ScBi2S4Br (space group P21/m, #11), temperature: 300 by r2SCAN+rVV10 -> LTC in the direction of easiest heat flow at 300 K from the phonon Boltzmann equation at the r2SCAN level 2.83 W m-1 K-1, directionally averaged lattice thermal conductivity κl at 300 K for a monoisotopic composition (Peierls–Boltzmann equation, r2SCAN) 1.27 W m-1 K-1, r2SCAN BTE 4ph share of heat-carrying phonon scattering at T = 300 K 10.3 %, MFP below which phonons contribute 50% of κ_lat at 300 K (r²SCAN, BTE) 8.3 nm
Ti4TaC4 (space group I4/m) by r²SCAN -> V/N 11.4 Å³/atom